Calculated properties

formula; symmetry; functional; remark; result
monoclinic Eu2Mn(BO3)2; C2/m; r2SCAN+U shifted to the HSE06 gap; -; "calculated excess of the optical onset over the energy gap 0.18 eV; direct absorption onset at α = 10 μm⁻¹ 3.11 eV; direct contribution to the absorption coefficient at 589 nm 0.00 per μm; limiting efficiency of a 0.5-micrometre-thick solar cell based on the direct absorption spectrum 13.5 %"
tetragonal SrCa4Cu2N4; P4/ncc; r2SCAN shifted to the HSE06 gap; -; "calculated excess of the optical onset over the energy gap 0.18 eV; direct absorption onset at α = 10 μm⁻¹ 2.47 eV; direct contribution to the absorption coefficient at 589 nm 4.1 per μm; limiting efficiency of a 0.5-micrometre-thick solar cell based on the direct absorption spectrum 27.8 %"
CdZnSi2As4; I-4; r2SCAN shifted to the HSE06 gap; -; "calculated excess of the optical onset over the energy gap 0.14 eV; direct absorption onset at α = 10 μm⁻¹ 2.55 eV; direct contribution to the absorption coefficient at 589 nm 2.9 per μm; limiting efficiency of a 0.5-micrometre-thick solar cell based on the direct absorption spectrum 24.5 %"
tetragonal SrPdTe; I41md; r2SCAN+rVV10 shifted to the HSE06 gap; -; "calculated excess of the optical onset over the energy gap 0.70 eV; direct absorption onset at α = 10 μm⁻¹ 2.01 eV; direct contribution to the absorption coefficient at 589 nm 14 per μm; limiting efficiency of a 0.5-micrometre-thick solar cell based on the direct absorption spectrum 11.0 %"
orthorhombic BaAu2Te2; Pnma; r2SCAN+rVV10 shifted to the HSE06 gap; -; "calculated excess of the optical onset over the energy gap 0.09 eV; direct absorption onset at α = 10 μm⁻¹ 1.73 eV; direct contribution to the absorption coefficient at 589 nm 17 per μm; limiting efficiency of a 0.5-micrometre-thick solar cell based on the direct absorption spectrum 26.1 %"
monoclinic NaOsOCl4; C2/m; r2SCAN+rVV10 shifted to the HSE06 gap; -; "calculated excess of the optical onset over the energy gap 0.04 eV; direct absorption onset at α = 10 μm⁻¹ 2.23 eV; direct contribution to the absorption coefficient at 589 nm 0.35 per μm; limiting efficiency of a 0.5-micrometre-thick solar cell based on the direct absorption spectrum 26.9 %"
rhombohedral NaPmSe2; R-3m; r2SCAN+rVV10 shifted to the HSE06 gap; 4f levels left out; "calculated excess of the optical onset over the energy gap 0.86 eV; direct absorption onset at α = 10 μm⁻¹ 3.41 eV; direct contribution to the absorption coefficient at 589 nm 0.00 per μm; limiting efficiency of a 0.5-micrometre-thick solar cell based on the direct absorption spectrum 1.3 %"
6H-perovskite Ba3GdRu2O9; -; r2SCAN shifted to the HSE06 gap; -; "calculated excess of the optical onset over the energy gap 0.17 eV; direct absorption onset at α = 10 μm⁻¹ 1.89 eV; direct contribution to the absorption coefficient at 589 nm 6.7 per μm; limiting efficiency of a 0.5-micrometre-thick solar cell based on the direct absorption spectrum 25.4 %"
Ca5TaN5; Pbcm; r2SCAN shifted to the HSE06 gap; -; "calculated excess of the optical onset over the energy gap 0.31 eV; direct absorption onset at α = 10 μm⁻¹ 3.43 eV; direct contribution to the absorption coefficient at 589 nm 0.00 per μm; limiting efficiency of a 0.5-micrometre-thick solar cell based on the direct absorption spectrum 7.0 %"
monoclinic Sr2CdIrO6; C2/m; r2SCAN shifted to the HSE06 gap; -; "calculated excess of the optical onset over the energy gap 0.14 eV; direct absorption onset at α = 10 μm⁻¹ 2.40 eV; direct contribution to the absorption coefficient at 589 nm 0.00 per μm; limiting efficiency of a 0.5-micrometre-thick solar cell based on the direct absorption spectrum 18.3 %"
CsPrHgSe3; Cmcm; r2SCAN+rVV10 shifted to the HSE06 gap; 4f levels left out; "calculated excess of the optical onset over the energy gap 0.10 eV; direct absorption onset at α = 10 μm⁻¹ 3.15 eV; direct contribution to the absorption coefficient at 589 nm 0.00 per μm; limiting efficiency of a 0.5-micrometre-thick solar cell based on the direct absorption spectrum 15.2 %"
trigonal Ba3UZr2O9; P-3m1; r2SCAN+U shifted to the HSE06 gap; -; "calculated excess of the optical onset over the energy gap 0.05 eV; direct absorption onset at α = 10 μm⁻¹ 5.77 eV; direct contribution to the absorption coefficient at 589 nm 1.9 per μm; limiting efficiency of a 0.5-micrometre-thick solar cell based on the direct absorption spectrum 22.8 %"
monoclinic AgNiCl4; P2/m; r2SCAN+U+rVV10 shifted to the HSE06 gap; -; "calculated excess of the optical onset over the energy gap 0.24 eV; direct absorption onset at α = 10 μm⁻¹ 1.18 eV; direct contribution to the absorption coefficient at 589 nm 6.2 per μm; limiting efficiency of a 0.5-micrometre-thick solar cell based on the direct absorption spectrum 24.4 %"
monoclinic Gd4TiO4Se4; C2/m; r2SCAN shifted to the HSE06 gap; -; "calculated excess of the optical onset over the energy gap 0.11 eV; direct absorption onset at α = 10 μm⁻¹ 1.69 eV; limiting efficiency of a 0.5-micrometre-thick solar cell based on the direct absorption spectrum 29.9 %"
orthorhombic TlBa2InO5; Ima2; r2SCAN shifted to the HSE06 gap; -; "calculated excess of the optical onset over the energy gap 0.87 eV; direct absorption onset at α = 10 μm⁻¹ 2.89 eV; direct contribution to the absorption coefficient at 589 nm 0.012 per μm; limiting efficiency of a 0.5-micrometre-thick solar cell based on the direct absorption spectrum 9.4 %"
triclinic TlVHCl6; P1; r2SCAN+U+rVV10 shifted to the HSE06 gap; -; "calculated excess of the optical onset over the energy gap 0.08 eV; direct absorption onset at α = 10 μm⁻¹ 3.57 eV; direct contribution to the absorption coefficient at 589 nm 0.00 per μm; limiting efficiency of a 0.5-micrometre-thick solar cell based on the direct absorption spectrum 10.0 %"